Simulation summary

Crystal	Symmetry	System	Theory	Remark	Result
GaS	-	sheet	MS2	-	ionization potential 6.50 eV
LuTaO4	P-4m2	-	HSE06@PBE	-	calculated Eg (direct) 4.965 eV
Ag6GaBi	Pmm2	-0.75% biaxial strain in the (001) plane	DFT-PBE	-	electronic density of states near the Fermi level (within about 0.2 eV) 0.303 states/eV per atom; average in-plane stress (tensile positive) -0.664 GPa
TiNi₂Ag	Fm3̄m	-	EAM (force field)	without LO-TO splitting	top zone-centre optical mode 248 cm^-1